Simulation summary

[HSE06] ZrNi2In5 (C2/m), substitutional Fe impurity at the Ni site, 1 in 8 (remark: doubtful): substitution energy = 1.05 eV
[MACE-MPA-0 (machine-learned potential)] Mo3Al2C (P4132), Cd substituting for Mo, 1 in 12: substitution energy = 2.07 eV
[MACE-MPA-0 (machine-learned potential)] MgHg3Se2Te2 (Pmm2), substitutional Al impurity at the Hg site (next to 2 Se and 2 Te), 1 in 12: substitution energy = -0.74 eV
[PBEsol] La2W2O9 (P-1), S substituting for O (site 7 of 9), 1 in 18: substitution energy = 3.77 eV
[PBEsol] MgCdSSe (Pm), Cl substituting for S (next to 3 Cd and 1 Mg), 1 in 8: substitution energy = 0.75 eV
[N12] VCr3 (P4/mmm), substitutional Mn impurity at the vanadium site, 1 in 8 (remark: doubtful: it includes the strain energy of another functional's geometry): substitution energy = 0.15 eV
[PBEsol] Sc3AgIn2 (P-3m1), substitutional Au impurity at the Ag site, 1 in 6: substitution energy = -0.89 eV
[PBEsol] double perovskite Sr2CoNbO6 (Fm-3m), substitutional Zn impurity at the Co site, 1 in 4 (remark: doubtful): substitution energy = 0.56 eV
[HSE06] Pt9Zn2Sn (P4/mmm), Cu substituting for Pt (site 1 of 4), 1 in 18 (remark: doubtful: it includes the strain energy of another functional's geometry): substitution energy = 0.05 eV
[PET-OMAD-S (machine-learned potential)] Y6CuSe3S2 (C2/m), substitutional N impurity at the S site, 1 in 8: substitution energy = 1.45 eV
[LDA] ScVO4 (C2/c), In substituting for V, 1 in 4 (remark: doubtful: it includes the strain energy of another functional's geometry): substitution energy = 7.63 eV
[r²SCAN+SOC] Sc2RuZn4 (P4/nmm), substitutional Zr impurity at the Sc site (10-fold site), 1 in 8: substitution energy = 0.31 eV
[rVV10] Mo3VS6Se2 (P-6m2), substitutional Sb impurity at the S site (site 2 of 3), 1 in 18: substitution energy = 2.42 eV
[HSE06] Mn2Al (I4/mmm), substitutional Co impurity at the Mn site, 1 in 18: substitution energy = -1.20 eV
[r²SCAN+D3(BJ)] SiSTe (P-1), substitutional Al impurity at the Si site, 1 in 12 (remark: doubtful: it includes the strain energy of another functional's geometry): substitution energy = -0.34 eV
[HSE06] Zr3C2Sn MAX phase, substitutional Mo impurity at the Zr site (3-fold site), 1 in 18 (remark: doubtful): substitution energy = 2.39 eV